Simulation summary

Experiment gives Nd2Ti2O7 (P21) a static permittivity of 36.5 ((110) layered perovskite, at microwave frequency). revPBE gives monoclinic neodymium dititanate (P2₁) an ε(0) of 42.8.

Experimentally, Sr3Ga3TaSi2O14 (P321) has a static permittivity of 11.8 (langasite type, single crystal, along a, 298 K). r2SCAN+D3 gives langasite-type strontium tantalum gallium silicate an ε(0) of 13.7.